DFT results

crystal	space group	case	functional	remark	result
Zr2NbO6	P-3m1	+3% biaxial strain in the (0001) plane, other dimensions held	PBE	doubtful	strain-induced change in total energy 29.59 meV per atom
ZrSiC2	Cm, No. 8	-3% uniaxial strain along [001], other dimensions held	PBE	-	strain-induced change in total energy 12.77 meV per atom; σ (uniaxial, tension positive) -11.15 GPa
CuAu-ordered Al0.5In0.5As	-	+0.8% uniaxial strain along [110]	PET-OMAD-S (machine-learned potential)	-	strain-induced change in total energy 0.246 meV per atom; σ (uniaxial, tension positive) 0.404 GPa
Ga3AlN4	Cm	-3% biaxial strain in the (010) plane	GFN1-xTB (tight binding)	-	strain-induced change in total energy 14.70 meV per atom; average in-plane stress (tensile positive) -6.281 GPa
α-NaOH	-	-1% uniaxial strain along [100]	PBE	-	strain-induced change in total energy 0.240 meV per atom; σ (uniaxial, tension positive) -0.744 GPa
Fe15Co	Pm-3m, No. 221	-1% uniaxial strain along [001]	MACE-MPA-0 (machine-learned potential)	-	strain-induced change in total energy 0.706 meV per atom; σ (uniaxial, tension positive) -1.931 GPa
FeSi-type RuSi	-	+3.6% biaxial strain in the (001) plane	SevenNet-0 (machine-learned potential)	-	strain-induced change in total energy 15.66 meV per atom; average in-plane stress (tensile positive) 5.240 GPa
Ta2NbN3	P3	-0.8% uniaxial strain along [11-20]	r2SCAN	-	strain-induced change in total energy 1.138 meV per atom; σ (uniaxial, tension positive) -3.571 GPa
CrNbS2O10	P4, No. 75	+1% uniaxial strain along [100]	SevenNet-0 (machine-learned potential)	doubtful: the cells may differ in a second way, such as a distortion that only some of them made, so their differences needn't come from the stated change	strain-induced change in total energy 2.698 meV per atom; σ (uniaxial, tension positive) 0.366 GPa
SiO2	Ima2, No. 46	-0.75% uniaxial strain along [100]	PET-MAD-S 1.6 (machine-learned potential)	-	strain-induced change in total energy 0.063 meV per atom; σ (uniaxial, tension positive) -0.131 GPa
CeRhCd2In3	P-4m2	+3% biaxial strain in the (100) plane, other dimensions held	PET-OMat-S (machine-learned potential)	-	strain-induced change in total energy 18.59 meV per atom; average in-plane stress (tensile positive) 3.733 GPa
SnC	R3m, No. 160	+1.5% biaxial strain in the (0001) plane	r2SCAN	doubtful: it includes the strain energy of another functional's geometry	strain-induced change in total energy 14.66 meV per atom
cubic BaTiO3	Pm-3m	+1.5% biaxial strain in the (001) plane	PBEsol	-	strain-induced change in total energy 5.582 meV per atom; average in-plane stress (tensile positive) 4.892 GPa
Mg2CdZn3O6	Pmmm	-0.8% biaxial strain in the (001) plane	PET-OMat-S (machine-learned potential)	-	strain-induced change in total energy 1.230 meV per atom; average in-plane stress (tensile positive) -2.319 GPa
TiGeO4	P-42_1m, No. 113	-2.25% biaxial strain in the (001) plane	r2SCAN	-	strain-induced change in total energy 13.49 meV per atom; average in-plane stress (tensile positive) -9.597 GPa
Ge2SbGaTe5	P3m1, No. 156	+1.5% biaxial strain in the (0001) plane	rev-vdW-DF2	-	strain-induced change in total energy 2.244 meV per atom; average in-plane stress (tensile positive) 0.949 GPa
IrRh2Al3	C2/m, No. 12	-2.4% biaxial strain in the (001) plane	PET-OMat-S (machine-learned potential)	-	strain-induced change in total energy 19.92 meV per atom; average in-plane stress (tensile positive) -10.38 GPa
zinc-blende CdTe	F-43m, No. 216	+0.75% biaxial strain in the (001) plane	PBEsol+D3	-	strain-induced change in total energy 0.388 meV per atom; average in-plane stress (tensile positive) 0.295 GPa
ordered PbZr0.5Ti0.5O3	P4mm, No. 99	-3.6% biaxial strain in the (110) plane	PBEsol	-	strain-induced change in total energy 26.46 meV per atom; average in-plane stress (tensile positive) -9.462 GPa
Ga2AlAs3	Imm2, No. 44	+0.8% biaxial strain in the (001) plane	GFN1-xTB (tight binding)	-	strain-induced change in total energy 0.750 meV per atom; average in-plane stress (tensile positive) 0.631 GPa
ε-MoO3	-	+1.6% uniaxial strain along [010]	r2SCAN+rVV10	-	strain-induced change in total energy 2.376 meV per atom; σ (uniaxial, tension positive) 3.928 GPa
kalsilite (KAlSiO4)	P6_3, No. 173	-2% biaxial strain in the (0001) plane	PBEsol	-	strain-induced change in total energy 4.817 meV per atom; average in-plane stress (tensile positive) -2.495 GPa
BiSbSTe2	R3m	+1% biaxial strain in the (0001) plane	PET-MAD-S 1.6+D3(BJ) (machine-learned potential)	-	strain-induced change in total energy 1.489 meV per atom; average in-plane stress (tensile positive) 0.738 GPa
ordered Hg0.25Zn0.75S0.5Te0.5	P3m1, No. 156	-1% biaxial strain in the (0001) plane	PET-MAD-S 1.6 (machine-learned potential)	-	strain-induced change in total energy 1.701 meV per atom; average in-plane stress (tensile positive) -1.077 GPa
wurtzite InN	P6_3mc, No. 186	+2.4% uniaxial strain along [0001], other dimensions held	WC	-	strain-induced change in total energy 5.516 meV per atom; σ (uniaxial, tension positive) 4.656 GPa
SnSi2Ge3	P3m1, No. 156	+1.6% uniaxial strain along [1-100]	PET-OMAD-S (machine-learned potential)	-	strain-induced change in total energy 1.687 meV per atom; σ (uniaxial, tension positive) 1.440 GPa
WSnS4	Imma	+1% uniaxial strain along [010]	PET-OMat-S (machine-learned potential)	-	strain-induced change in total energy 0.340 meV per atom; σ (uniaxial, tension positive) 0.413 GPa
Ge5Si3	P3m1	-1.6% uniaxial strain along [11-20]	Tersoff (force field)	-	strain-induced change in total energy 2.480 meV per atom; σ (uniaxial, tension positive) -2.283 GPa
ordered Si0.5Ge0.5	Imm2, No. 44	-1% biaxial strain in the (001) plane	GFN1-xTB (tight binding)	-	strain-induced change in total energy 1.856 meV per atom; average in-plane stress (tensile positive) -1.230 GPa
HfZr2Ni3Al3	Amm2, No. 38	+4.5% biaxial strain in the (001) plane	MACE-MPA-0 (machine-learned potential)	-	strain-induced change in total energy 36.37 meV per atom; average in-plane stress (tensile positive) 7.482 GPa
ordered InP0.25As0.25Sb0.5	R3m, No. 160	-1% biaxial strain in the (0001) plane	PBE	-	strain-induced change in total energy 1.639 meV per atom; average in-plane stress (tensile positive) -0.933 GPa
orthorhombic NiGe	Pnma, No. 62	+1.6% uniaxial strain along [100], other dimensions held	CHGNet 0.3.0 (machine-learned potential)	-	strain-induced change in total energy 1.727 meV per atom; σ (uniaxial, tension positive) 2.493 GPa